NpAsTe in P4/nmm by LDA -> net magnetic moment 1.19 μB per atom
tetragonal Zr4NbC4 in I4/m, titanium dopant on a zirconium site (Ti_Zr), 1 in 16 by HSE06 -> substitution energy 0.27 eV
tetragonal K2AuBr4 in P4/mmm, neutral vacancy on the gold sublattice (V_Au), 28-atom cell, from the pure elements by HSE06 (remark: doubtful: it includes the strain energy of another functional's geometry) -> formation energy 0.13 eV
cubic Ca6Sn2O in Fm-3m by TASK (remark: doubtful) -> hole mass (harmonic mean over directions) 0.769 m_e